Simulation summary

[r2SCAN meta-GGA] intermetallic Y3Ni2RuAl3 (11-20) surface (#189), nonmagnetic calculation: E_surf = 1.43 J m⁻²
[r2SCAN meta-GGA] tantalum cobalt boride (Ta3CoB5) (#190), (11-22) slab, nonmagnetic calculation: E_surf = 2.75 J m⁻²
[r2SCAN meta-GGA] Ta8Ni7B6 (P-6), (10-11) surface, no spin: E_surf = 2.33 J m⁻²
[r2SCAN meta-GGA] hafnium platinum aluminum antimonide (Hf6PtAlSb) (#174), (10-10) slab: E_surf = 1.89 J m⁻²
[r2SCAN meta-GGA] BeZnGa4SnGeP8 (Pmn21), (100) surface: E_surf = 0.81 J m⁻²
[r2SCAN meta-GGA] intermetallic PdInSn (113) surface (#69): E_surf = 0.73 J m⁻²
[r2SCAN meta-GGA] ordered Hf0.875Zr0.125O2 (101) surface (#111): E_surf = 1.42 J m⁻²
[r2SCAN meta-GGA] Ca3MgHf3ZrO12 (110) surface (#76): E_surf = 1.42 J m⁻²
[r2SCAN meta-GGA] intermetallic CoNi3 (100) surface (#51): E_surf = 2.17 J m⁻²
[r2SCAN meta-GGA] NaCuSi3S7 (0001) surface (#144): E_surf = 0.33 J m⁻²
[r2SCAN meta-GGA] Tl2Hg4Zn3Sn3O16 (001) surface (#3): E_surf = 0.72 J m⁻²
[r2SCAN meta-GGA] Ti5Ga2N (I4/mmm), (110) surface: E_surf = 1.73 J m⁻²
[r2SCAN meta-GGA] lanthanum scandium aluminum oxide (La2ScAlO6) (#87), (121) slab: E_surf = 1.55 J m⁻²
[r2SCAN meta-GGA] tantalum nickel boride (Ta12Ni11B10) (#187), (20-23) slab, nonmagnetic calculation: E_surf = 2.48 J m⁻²
[r2SCAN meta-GGA] zirconium telluride (Zr2Te) (#194), (10-12) slab: E_surf = 1.26 J m⁻²
[r2SCAN meta-GGA] erbium iridium boride (ErIrB4) (#55), (111) slab: E_surf = 2.45 J m⁻²
[r2SCAN meta-GGA] zirconium tantalum boride (ZrTa2B6) (#191), (11-26) slab: E_surf = 2.22 J m⁻²
[r2SCAN meta-GGA] PbHg3CdZn4Sn3O16 (001) surface (#3) (remark: perhaps lowered by a distortion): E_surf = 0.79 J m⁻²
[r2SCAN meta-GGA] zinc-blende GaAs (F-43m), (100) surface: E_surf = 0.97 J m⁻²; vs experimental value: GaAs (F-43m): surface energy = 0.76 J/m² ((110) face, fracture surface energy)
[r2SCAN meta-GGA] Er4Ir7Ga6 (Im-3m), (111) surface: E_surf = 1.63 J m⁻²
[r2SCAN meta-GGA] Ta5Ga2N (I4/mmm), (110) surface: E_surf = 1.88 J m⁻²
[r2SCAN meta-GGA] vanadium boride (V5B6) (#65), (111) slab: E_surf = 3.31 J m⁻²
[r2SCAN meta-GGA] TiNi6Si (Fm-3m), (110) surface, no spin: E_surf = 2.57 J m⁻²
[r2SCAN meta-GGA] PbGe15O32 (Cmmm), (100) surface: E_surf = 1.17 J m⁻²